When Fe$_4$Pd$_3$ (I4/mmm, No. 139) is calculated with mBEEF, the average DOS within approximately ±0.2 eV of the Fermi level is 0.664 states/eV per atom, the spin polarisation near the Fermi level is -61.07 % and the maximum atom-resolved spin moment is 3.150 μB.

When Co$_3$Fe$_4$ (I4/mmm, No. 139) (at p = 8 GPa) is calculated with DFT (PBEsol), the average DOS within approximately ±0.2 eV of the Fermi level is 0.775 states/eV per atom, the spin polarisation near the Fermi level is -59.06 % and the maximum atom-resolved spin moment is 2.640 μB.

We ran vdW-DF-C09 on Cu$_2$NbTi$_3$ (P4/mmm, No. 123) ((100)-plane biaxial strain: +2.4%, cell clamped out of plane) and found that its average DOS within approximately ±0.2 eV of the Fermi level is 1.529 states/eV per atom.

We ran PBEsol+SOC on Np$_2$Pt$_2$Tl (P4/mbm, No. 127) (remark: not the ground state) and found that its average DOS within approximately ±0.2 eV of the Fermi level is 2.438 states/eV per atom, its maximum atom-resolved spin moment is 3.069 μB and its maximum absolute local orbital moment is 3.295 μB.

When Cr$_2$Hf$_3$Si$_4$Ti (Amm2, No. 38) (under uniaxial strain of -1% in the [100] direction) is calculated with HSE06 hybrid DFT, the average DOS within approximately ±0.2 eV of the Fermi level is 0.282 states/eV per atom, the elastic strain energy is 0.989 meV per atom and the uniaxial tensile stress (negative in compression) is -2.113 GPa.

When BiIn$_4$S$_3$ (I4/mmm, No. 139) (at p = 1.5 GPa) is calculated with BEEF-vdW, the average DOS within approximately ±0.2 eV of the Fermi level is 0.365 states/eV per atom.

When LaPb$_2$PtSi (I4mm, No. 107) (under uniaxial strain of -2.4% in the [110] direction) is calculated with LAK, the average DOS within approximately ±0.2 eV of the Fermi level is 0.285 states/eV per atom.

When Cu2HfP2 (P-3m1) (-1.5% biaxial strain in the (0001) plane) is calculated with optB88-vdW, the average DOS within approximately ±0.2 eV of the Fermi level is 0.135 states/eV per atom, the elastic strain energy is 5.713 meV per atom and the average in-plane stress (tensile positive) is -3.943 GPa.